## rhombohedral TaV₃O₈ (space group R3̄)
hybrid DFT (HSE06) results
volume per atom: 9.5 Å³/atom

## trigonal Hg₃Zn₃Se₄Te₂ (space group P3m1), ε_biax = +3% in the (0001) plane, all other strains zero
Stillinger-Weber (force field) results
E_strained − E_unstrained: 18.44 meV per atom
direction-averaged in-plane stress σip (positive for tension): 3.455 GPa

## monoclinic CrTa₄NbB₆ (space group P2/m), in the unit cell of CrTa₄NbC₆
hybrid DFT (HSE06) results
calculated electronic band gap: 0.00 eV

## Mn6S4SeTe (space group Cm)
DFT (r2SCAN) results
remark: not the ground state
crystallographic density Dx: 3.753 g cm⁻³
mean nearest-neighbor separation: 2.474 angstrom
cell parameter a: 21.33 angstrom
lattice constant b: 4.110 angstrom
lattice constant c: 7.105 angstrom
conventional-cell β: 109.3 degrees